With PBEsol ΔSCF on r2SCAN+rVV10 geometries, we obtain for a Sb atom (in C5H14OSbSiTe; bonded to O and Te, and to O of the surface) of the adsorbed product of the step O-Sb(OEt)2* + Te(SiMe3)2 → O-Sb(OEt)(Te(SiMe3))* + SiMe3(OEt) (earlier: Sb(OEt)3 binds at O-H and loses OEt as EtOH) on SiO2(101) (α-cristobalite, single SiOH: 4.9 nm⁻²) (adsorbate coverage of 0.61 per nm²) (remark: not checked against measurements; the product may have lower forms; less sure, as electrons probably drifted into a level that the hole pulls down) a core-level Sb 3d5/2 binding-energy shift (relative to Sb bonded to 3 O in gaseous Sb(OEt)3) of -0.15 eV.